{"formula": "Sc2InSe", "sg": "R-3m", "xc": "r²SCAN", "mean atomic volume [Å^3/atom]": 22.4}
{"formula": "Ga2Al9InP6Sb6", "sg": "P1", "case": "middle pair", "xc": "HSE", "theoretical largest energy gap near the Fermi level [eV]": 1.103, "theoretical energy separation between the highest filled and lowest empty states [eV]": 1.103}
{"formula": "calcium peroxide (CaO2)", "sg": "C2/c", "case": "(010) facet, t_film = 7.1 Å", "xc": "HSE", "specific surface energy [J m-2]": 1.28}
{"formula": "CeSbTe", "case": "(001)-cut slab, ~9 Å thick, outermost Te replaced by Se", "xc": "WC", "total magnetic moment per atom [μ_B/atom]": 0.22}